gaseous Ni(NH2)2⁺ (doublet, cation of: diamidonickel) was studied in ωB97X-D3(BJ) (remark: a ground state's spin is unsure), where its shortest center-to-ligand Ni-N distance equals 1.772 Å, its maximum Ni–N distance (central atom to ligand) equals 1.867 Å and its N–Ni–N angle equals 180 degrees.